{"formula": "BaCa2ZnO4", "sg": "Cmcm", "xc": "r²SCAN", "electron density of states mass [m_e]": 0.81, "effective density of conduction states at 300 K [per cm³]": 1.8e+19, "distance to the next conduction band [eV]": 0.20, "hole mass [m_e]": 3.1, "hole density of states mass [m_e]": 4.8, "effective density of valence states at 300 K [per cm³]": 2.7e+20}
{"formula": "C14H14ClN", "sg": "P-1", "xc": "r2SCAN+rVV10", "electron density of states mass [m_e]": 4.5, "effective density of conduction states at 300 K [per cm³]": 2.4e+20, "distance to the next conduction band [eV]": 0.24, "hole mass [m_e]": 5.4, "hole density of states mass [m_e]": 7.0, "effective density of valence states at 300 K [per cm³]": 4.7e+20}
{"formula": "rhombohedral B6Ba7HfO18", "sg": "#148", "xc": "r²SCAN", "electron density of states mass [m_e]": 0.72, "effective density of conduction states at 300 K [per cm³]": 1.5e+19, "distance to the next conduction band [eV]": 0.19, "hole mass [m_e]": 7.1, "hole density of states mass [m_e]": 14, "effective density of valence states at 300 K [per cm³]": 1.3e+21}
{"formula": "NaFe(PO4)F", "sg": "Pbcn", "xc": "r2SCAN+U", "electron density of states mass [m_e]": 28, "effective density of conduction states at 300 K [per cm³]": 3.8e+21, "distance to the next conduction band of its spin [eV]": 0.00, "hole mass [m_e]": 33, "hole density of states mass [m_e]": 17, "effective density of valence states at 300 K [per cm³]": 1.8e+21}
{"formula": "monoclinic Ba2FeO5Sc", "sg": "#11", "xc": "r2SCAN+U", "electron density of states mass [m_e]": 6.9, "effective density of conduction states at 300 K [per cm³]": 4.5e+20, "distance to the next conduction band of its spin [eV]": 0.00, "hole mass [m_e]": 3.6, "hole density of states mass [m_e]": 3.7, "effective density of valence states at 300 K [per cm³]": 1.8e+20}
{"formula": "Sr5Ta4O15", "sg": "P-3c1", "xc": "r²SCAN", "electron density of states mass [m_e]": 1.6, "effective density of conduction states at 300 K [per cm³]": 5.2e+19, "distance to the next conduction band [eV]": 0.00, "hole mass [m_e]": 8.1, "hole density of states mass [m_e]": 16, "effective density of valence states at 300 K [per cm³]": 1.7e+21}
{"formula": "Li4SmY3Te8", "sg": "R-3m", "xc": "r2SCAN+rVV10", "electron density of states mass [m_e]": 1.0, "effective density of conduction states at 300 K [per cm³]": 2.6e+19, "distance to the next conduction band [eV]": 0.00, "hole mass [m_e]": 0.57, "hole density of states mass [m_e]": 1.4, "effective density of valence states at 300 K [per cm³]": 4.3e+19}
{"formula": "orthorhombic CH3LiO3", "sg": "#33", "xc": "r2SCAN+rVV10", "electron density of states mass [m_e]": 3.3, "effective density of conduction states at 300 K [per cm³]": 1.5e+20, "distance to the next conduction band [eV]": 0.02, "hole mass [m_e]": 11, "hole density of states mass [m_e]": 14, "effective density of valence states at 300 K [per cm³]": 1.4e+21}
{"formula": "tetragonal CoF4Mg", "sg": "#121", "xc": "r2SCAN+U", "electron density of states mass [m_e]": 36, "effective density of conduction states at 300 K [per cm³]": 5.3e+21, "distance to the next conduction band of its spin [eV]": 0.44, "hole mass [m_e]": 25, "hole density of states mass [m_e]": 20, "effective density of valence states at 300 K [per cm³]": 2.2e+21}
{"formula": "tetragonal Ba3Lu2O6", "sg": "#139", "xc": "r²SCAN", "electron density of states mass [m_e]": 2.1, "effective density of conduction states at 300 K [per cm³]": 7.6e+19, "distance to the next conduction band [eV]": 2.05, "hole mass [m_e]": 1.9, "hole density of states mass [m_e]": 6.8, "effective density of valence states at 300 K [per cm³]": 4.4e+20}
{"formula": "Ag2TeO3", "sg": "P21/c", "xc": "r²SCAN", "electron density of states mass [m_e]": 1.2, "effective density of conduction states at 300 K [per cm³]": 3.3e+19, "distance to the next conduction band [eV]": 0.48, "hole mass [m_e]": 3.0, "hole density of states mass [m_e]": 2.6, "effective density of valence states at 300 K [per cm³]": 1.1e+20}
{"formula": "triclinic C16H16N2O4", "sg": "#2", "xc": "r2SCAN+rVV10", "electron density of states mass [m_e]": 2.3, "effective density of conduction states at 300 K [per cm³]": 8.6e+19, "distance to the next conduction band [eV]": 0.02, "hole mass [m_e]": 4.0, "hole density of states mass [m_e]": 4.5, "effective density of valence states at 300 K [per cm³]": 2.4e+20}
{"formula": "trigonal AgBr6TeTl", "sg": "#149", "xc": "r2SCAN+rVV10", "electron density of states mass [m_e]": 4.1, "effective density of conduction states at 300 K [per cm³]": 2.1e+20, "distance to the next conduction band [eV]": 0.00, "hole mass [m_e]": 1.5, "hole density of states mass [m_e]": 2.4, "effective density of valence states at 300 K [per cm³]": 9.3e+19}
{"formula": "triclinic Li5Nb6O18", "sg": "#1", "xc": "r²SCAN", "electron density of states mass [m_e]": 8.5, "effective density of conduction states at 300 K [per cm³]": 6.2e+20, "distance to the next conduction band of its spin [eV]": 0.03, "distance to the conduction bottom of the other spin [eV]": 2.59, "hole mass [m_e]": 22, "hole density of states mass [m_e]": 11}
{"formula": "Ag3NpCl7", "sg": "Cm", "xc": "r2SCAN+rVV10", "electron density of states mass [m_e]": 5.4, "effective density of conduction states at 300 K [per cm³]": 3.2e+20, "distance to the next conduction band of its spin [eV]": 0.00, "distance to the conduction bottom of the other spin [eV]": 0.63, "hole mass [m_e]": 8.7, "hole density of states mass [m_e]": 7.2}
{"formula": "monoclinic BFO", "sg": "#8", "xc": "r2SCAN+rVV10", "electron density of states mass [m_e]": 7.1, "effective density of conduction states at 300 K [per cm³]": 4.8e+20, "distance to the next conduction band [eV]": 1.96, "hole mass [m_e]": 2.5, "hole density of states mass [m_e]": 9.1, "effective density of valence states at 300 K [per cm³]": 6.9e+20}